beta-RbMnCl₃·2H₂O / r2SCAN + spin-orbit coupling / magnetocrystalline anisotropy constant: 0.059 MJ/m³ / magnetic anisotropy energy (MAE): 0.066 meV per magnetic atom
MnNi7Bi2As2 in I4/mmm / r2SCAN + spin-orbit coupling / magnetocrystalline anisotropy constant: -0.30 MJ/m³ / magnetic anisotropy energy (MAE): -0.35 meV per magnetic atom
Zr5FeRu4 in P4/mmm / r2SCAN + spin-orbit coupling / magnetocrystalline anisotropy constant: -0.037 MJ/m³ / magnetic anisotropy energy (MAE): -0.040 meV per magnetic atom
Fe₇Ge₄ in No. 63 / r2SCAN + spin-orbit coupling / magnetocrystalline anisotropy constant: 0.34 MJ/m³ / magnetic anisotropy energy (MAE): 0.043 meV per magnetic atom / μ₀H_K: 0.84 T / dimensionless magnetic hardness (κ): 0.64 / theoretical (BH)_max: 211 kJ/m³
PtFe in No. 51 / r2SCAN + spin-orbit coupling / magnetocrystalline anisotropy constant: 3.95 MJ/m³ / magnetic anisotropy energy (MAE): 0.69 meV per magnetic atom / μ₀H_K: 6.6 T / dimensionless magnetic hardness (κ): 1.48 / theoretical (BH)_max: 454 kJ/m³ [experimental value: PtFe (face-centered tetragonal, P4/mmm): magnetic anisotropy constant = 7 MJ/m³]
FeNb₂P in No. 11 / r2SCAN + spin-orbit coupling / magnetocrystalline anisotropy constant: 0.37 MJ/m³ / magnetic anisotropy energy (MAE): 0.14 meV per magnetic atom
Co₃K₂Se₄ in No. 69 / r2SCAN + spin-orbit coupling / magnetocrystalline anisotropy constant: 0.066 MJ/m³ / magnetic anisotropy energy (MAE): 0.028 meV per magnetic atom
GdYF6 in P-6 / r2SCAN + spin-orbit coupling / magnetocrystalline anisotropy constant: 0.17 MJ/m³ / magnetic anisotropy energy (MAE): 0.12 meV per magnetic atom
Mn2CoSb in Imm2 / r2SCAN + spin-orbit coupling / magnetocrystalline anisotropy constant: 0.53 MJ/m³ / magnetic anisotropy energy (MAE): 0.067 meV per magnetic atom
AlCr₅ in No. 65 / r2SCAN + spin-orbit coupling / magnetocrystalline anisotropy constant: 0.010 MJ/m³ / magnetic anisotropy energy (MAE): 0.0010 meV per magnetic atom / μ₀H_K: 0.060 T / theoretical (BH)_max: 18 kJ/m³
Ir₉CoNb₂ in No. 123 / r2SCAN + spin-orbit coupling / magnetocrystalline anisotropy constant: -2.55 MJ/m³ / magnetic anisotropy energy (MAE): -2.8 meV per magnetic atom
Hf2MoCo3 in P63/mmc / r2SCAN + spin-orbit coupling / magnetocrystalline anisotropy constant: 0.35 MJ/m³ / magnetic anisotropy energy (MAE): 0.065 meV per magnetic atom
Fe₂Ca₃O₅Cl₂ in No. 139 / r2SCAN + spin-orbit coupling / magnetocrystalline anisotropy constant: -0.31 MJ/m³ / magnetic anisotropy energy (MAE): -0.16 meV per magnetic atom
AlFeY₂C in No. 123 / r2SCAN + spin-orbit coupling / magnetocrystalline anisotropy constant: 0.22 MJ/m³ / magnetic anisotropy energy (MAE): 0.13 meV per magnetic atom
Pd₂RhFe in No. 99 / r2SCAN + spin-orbit coupling / magnetocrystalline anisotropy constant: 0.27 MJ/m³ / magnetic anisotropy energy (MAE): 0.096 meV per magnetic atom / μ₀H_K: 0.66 T / dimensionless magnetic hardness (κ): 0.57
CrSe₂ in No. 160 / r2SCAN + spin-orbit coupling / magnetocrystalline anisotropy constant: -1.44 MJ/m³ / magnetic anisotropy energy (MAE): -0.55 meV per magnetic atom